DFT results

Calculations on holes in BaIn2P2 (space group P21/m) with HSE06 with spin–orbit coupling yield a thermopower S with 1e+21 carriers/cm³ at 300 K of 27 μV K⁻¹.
With r²SCAN with spin–orbit coupling, we obtain for mobile electrons in SnYF7 (space group P2_1/c) a thermopower S with 1e+21 carriers/cm³ at 300 K of -18 μV K⁻¹.